Computed values

1. tetragonal TaW8 (I4/mmm, #139): DFT (LDA) (remark: doubtful: it includes the strain energy of another functional's geometry) energy of formation -0.03 eV per atom